Calculated properties

Calculations on an antiparallel bilayer of PtS2 on H-MoTe2 in AbA AcB stacking (sites lettered from the bottom, anions in capitals, strained to a common lattice) with optB86b-vdW (remark: not checked against measurements; sensitive to the choice of valence shells) yield a total energy minus that of the AbA BaC stacking sequence of 93.36 meV per unit cell and an interlayer distance between facing atomic planes of 3.845 angstrom.